DFT results

Within PBEsol, ordered K0.25Rb0.75SrBi in I4mm (+3.6% biaxial strain in the (001) plane) (remark: without LO-TO splitting) is found to have a highest zone-center phonon frequency of 138 cm⁻¹.
Within LDA, Cl3GeH4N in R3 (at 1 GPa) (remark: without LO-TO splitting) is found to have a highest zone-center phonon frequency of 3242 cm⁻¹.
CaSc2ZrO6 in R3 (at 5 GPa) was studied in PBEsol (remark: without LO-TO splitting), where its highest zone-center phonon frequency equals 676 cm⁻¹.
ordered Mg0.25Hg0.75Se0.5Te0.5 in P3m1 (at 8 GPa) was studied in r2SCAN (remark: without LO-TO splitting), where its highest zone-center phonon frequency equals 320 cm⁻¹.
AlGa5N6 in Cmmm (+1% biaxial strain in the (001) plane) was studied in PBEsol (remark: without LO-TO splitting), where its highest zone-center phonon frequency equals 608 cm⁻¹.
Within r2SCAN, In3AlAs4 in P3m1 (+1.5% biaxial strain in the (0001) plane) (remark: without LO-TO splitting) is found to have a highest zone-center phonon frequency of 349 cm⁻¹.
Within PBEsol, Ca4CuZn in P4/mmm (remark: without LO-TO splitting) is found to have a highest zone-center phonon frequency of 184 cm⁻¹.
AlGaO2Cl2 in Pmm2 was studied in SevenNet-l3i5+D3(BJ) (machine-learned potential) (remark: without LO-TO splitting), where its highest zone-center phonon frequency equals 754 cm⁻¹.
ordered LaCuGe0.5Sn0.5 in P-6m2 was studied in PET-OMAD-S (machine-learned potential) (remark: without LO-TO splitting), where its highest zone-center phonon frequency equals 201 cm⁻¹.
Ni3Sr in R-3m was studied in SevenNet-0 (machine-learned potential) (remark: without LO-TO splitting), where its highest zone-center phonon frequency equals 243 cm⁻¹.
Within SevenNet-0 (machine-learned potential), C3HfNbTa in Imm2 (-1.5% uniaxial strain along [100]) (remark: without LO-TO splitting) is found to have a highest zone-center phonon frequency of 575 cm⁻¹.
Zr6Ti4MgAg in I4/mmm was studied in r2SCAN (remark: without LO-TO splitting), where its highest zone-center phonon frequency equals 268 cm⁻¹.
Within r2SCAN, ordered Hf0.25Zr0.75C in Cm (on the lattice of HfZr3B4) (remark: without LO-TO splitting) is found to have a highest zone-center phonon frequency of 545 cm⁻¹.
Within PBEsol, Cu2GaPSe4 in I-42m (on the lattice of Cu2GaAsSe4) (remark: without LO-TO splitting) is found to have a highest zone-center phonon frequency of 238 cm⁻¹.
Within r²SCAN+D3(BJ)-ATM, CsGaMg2Se4 in I-42m (remark: without LO-TO splitting) is found to have a highest zone-center phonon frequency of 254 cm⁻¹.
Hf3Nb5Ru4 in I4/mmm (+1% uniaxial strain along [001]) was studied in SevenNet-l3i5 (machine-learned potential) (remark: without LO-TO splitting), where its highest zone-center phonon frequency equals 166 cm⁻¹.